At the r²SCAN+rVV10 shifted to the HSE06 gap level, monoclinic Na2(HPO3F)2·5H2O [C2/c] shows a refractive index in the long-wavelength limit of 1.44, a high-frequency dielectric constant of 2.06, a RI at 589 nm of 1.44, a Δn (long-wavelength limit) of 0.036, a birefringence at 589 nm of 0.037 and a V-number of 90. At the r²SCAN shifted to the HSE06 gap level, trigonal InGaIrO6 [P-31c] shows a refractive index in the long-wavelength limit of 2.82, a high-frequency dielectric constant of 7.97, a RI at 589 nm of 4.10, a Δn (long-wavelength limit) of 0.326, a birefringence at 589 nm of 0.613 and an energy at which direct absorption first reaches 1 per micrometre of 1.73 eV. According to r²SCAN+rVV10 shifted to the HSE06 gap, orthorhombic C7H8S3 [P2_12_12_1] has a refractive index in the long-wavelength limit of 1.86, a high-frequency dielectric constant of 3.48, a RI at 589 nm of 1.91, a Δn (long-wavelength limit) of 0.120, a birefringence at 589 nm of 0.138 and a V-number of 26. At the r²SCAN shifted to the HSE06 gap level, rhombohedral MgHfO3 [R-3] shows a refractive index in the long-wavelength limit of 1.90, a high-frequency dielectric constant of 3.59, a RI at 589 nm of 1.92, a Δn (long-wavelength limit) of 0.081, a birefringence at 589 nm of 0.086 and a V-number of 52. According to r²SCAN+rVV10 shifted to the HSE06 gap, orthorhombic Ba2HoInSe5 [Cmc2_1] has a refractive index in the long-wavelength limit of 2.47, a high-frequency dielectric constant of 6.11, a RI at 589 nm of 2.72, a Δn (long-wavelength limit) of 0.065, a birefringence at 589 nm of 0.078 and an energy at which direct absorption first reaches 1 per micrometre of 2.18 eV. According to r²SCAN+rVV10 shifted to the HSE06 gap, monoclinic Ag2MgP2S6 [C2/c] has a refractive index in the long-wavelength limit of 2.44, a high-frequency dielectric constant of 5.95, a RI at 589 nm of 2.56, a Δn (long-wavelength limit) of 0.308, a birefringence at 589 nm of 0.357 and a V-number of 16. According to r²SCAN+U+rVV10 shifted to the HSE06 gap, rhombohedral CsMnBr3 [R-3m] has a refractive index in the long-wavelength limit of 1.85, a high-frequency dielectric constant of 3.44, a RI at 589 nm of 1.90, a Δn (long-wavelength limit) of 0.012, a birefringence at 589 nm of 0.013 and a V-number of 30. At the r²SCAN+rVV10 shifted to the HSE06 gap level, monoclinic Rb2MgBr4 [P2_1/m] shows a refractive index in the long-wavelength limit of 1.66, a high-frequency dielectric constant of 2.75, a RI at 589 nm of 1.68, a Δn (long-wavelength limit) of 0.012, a birefringence at 589 nm of 0.012 and a V-number of 38. At the r²SCAN+U shifted to the HSE06 gap level, rhombohedral Ni3PdO6 [R3] shows a refractive index in the long-wavelength limit of 3.33, a high-frequency dielectric constant of 11.1, a RI at 589 nm of 3.83, a Δn (long-wavelength limit) of 0.034, a birefringence at 589 nm of 0.035 and an energy at which direct absorption first reaches 1 per micrometre of 1.69 eV. At the r²SCAN+rVV10 shifted to the HSE06 gap level, monoclinic C14H17NO3 [Cc] shows a refractive index in the long-wavelength limit of 1.74, a high-frequency dielectric constant of 3.01, a RI at 589 nm of 1.78, a Δn (long-wavelength limit) of 0.218, a birefringence at 589 nm of 0.249 and a V-number of 19. At the r²SCAN shifted to the HSE06 gap level, Na3Al(BO3)2 [P-3m1] shows a refractive index in the long-wavelength limit of 1.56, a high-frequency dielectric constant of 2.44, a RI at 589 nm of 1.57, a Δn (long-wavelength limit) of 0.030, a birefringence at 589 nm of 0.031 and a V-number of 66. According to r²SCAN+rVV10 shifted to the HSE06 gap, orthorhombic Na3TlAs2 [Ibam] has a refractive index in the long-wavelength limit of 2.81, a high-frequency dielectric constant of 7.89, a RI at 589 nm of 3.89, a Δn (long-wavelength limit) of 0.488, a birefringence at 589 nm of 1.189 and an energy at which direct absorption first reaches 1 per micrometre of 1.80 eV. According to r²SCAN shifted to the HSE06 gap, monoclinic Na2Li3CuO4 [C2/m] has a refractive index in the long-wavelength limit of 1.90, a high-frequency dielectric constant of 3.60, a RI at 589 nm of 2.01, a Δn (long-wavelength limit) of 0.392, a birefringence at 589 nm of 0.510 and a V-number of 9.0. According to r²SCAN+rVV10 shifted to the HSE06 gap, triclinic C18H13Cl2N3OS [P-1] has a refractive index in the long-wavelength limit of 1.87, a high-frequency dielectric constant of 3.51, a RI at 589 nm of 1.94, a Δn (long-wavelength limit) of 0.564, a birefringence at 589 nm of 0.663 and a V-number of 16. At the r²SCAN shifted to the HSE06 gap level, orthorhombic CsMgAlF6 [Imma] shows a refractive index in the long-wavelength limit of 1.43, a high-frequency dielectric constant of 2.04, a RI at 589 nm of 1.43, a Δn (long-wavelength limit) of 0.003, a birefringence at 589 nm of 0.003 and a V-number of 110. According to r²SCAN+rVV10 shifted to the HSE06 gap, monoclinic Na2SmBiSe4 [P2/m] has a refractive index in the long-wavelength limit of 2.75, a high-frequency dielectric constant of 7.56, a RI at 589 nm of 3.07, a Δn (long-wavelength limit) of 0.210, a birefringence at 589 nm of 0.332 and an energy at which direct absorption first reaches 1 per micrometre of 2.68 eV. At the r²SCAN+rVV10 shifted to the HSE06 gap level, triclinic C22H28N2O4 [P-1] shows a refractive index in the long-wavelength limit of 1.76, a high-frequency dielectric constant of 3.11, a RI at 589 nm of 1.82, a Δn (long-wavelength limit) of 0.404, a birefringence at 589 nm of 0.476 and a V-number of 16. According to r²SCAN+rVV10 shifted to the HSE06 gap, orthorhombic LiTlCe2S4 [Cmcm] has a refractive index in the long-wavelength limit of 2.21, a high-frequency dielectric constant of 4.87, a RI at 589 nm of 2.28, a Δn (long-wavelength limit) of 0.036, a birefringence at 589 nm of 0.041 and an energy at which direct absorption first reaches 1 per micrometre of 2.73 eV. At the r²SCAN shifted to the HSE06 gap level, Hf(Se2O5)(SeO4) [Cc] shows a refractive index in the long-wavelength limit of 1.81, a high-frequency dielectric constant of 3.27, a RI at 589 nm of 1.84, a Δn (long-wavelength limit) of 0.038, a birefringence at 589 nm of 0.043 and a V-number of 35. At the r²SCAN shifted to the HSE06 gap + SOC level, orthorhombic K2PbF4 [Pbam] shows a refractive index in the long-wavelength limit of 1.58, a high-frequency dielectric constant of 2.49, a RI at 589 nm of 1.60, a Δn (long-wavelength limit) of 0.024, a birefringence at 589 nm of 0.025 and a V-number of 35. According to r²SCAN+rVV10 shifted to the HSE06 gap, triclinic C6H20BGaO [P-1] has a refractive index in the long-wavelength limit of 1.57, a high-frequency dielectric constant of 2.46, a RI at 589 nm of 1.58, a Δn (long-wavelength limit) of 0.033, a birefringence at 589 nm of 0.035 and a V-number of 57. At the r²SCAN+rVV10 shifted to the HSE06 gap level, VHBrCl6 [P1] shows a refractive index in the long-wavelength limit of 2.09, a high-frequency dielectric constant of 4.37, a RI at 589 nm of 2.31, a Δn (long-wavelength limit) of 0.677, a birefringence at 589 nm of 0.955 and an energy at which direct absorption first reaches 1 per micrometre of 2.41 eV. According to r²SCAN+rVV10 shifted to the HSE06 gap, monoclinic TlAlS2 [C2/c] has a refractive index in the long-wavelength limit of 2.42, a high-frequency dielectric constant of 5.83, a RI at 589 nm of 2.56, a Δn (long-wavelength limit) of 0.059, a birefringence at 589 nm of 0.067 and an energy at which direct absorption first reaches 1 per micrometre of 3.15 eV. At the r²SCAN shifted to the HSE06 gap level, KGaGe [P-6m2] shows a refractive index in the long-wavelength limit of 3.84, a high-frequency dielectric constant of 14.7, a RI at 589 nm of 2.66, a Δn (long-wavelength limit) of 2.170, a birefringence at 589 nm of 0.520 and an energy at which direct absorption first reaches 1 per micrometre of 0.97 eV.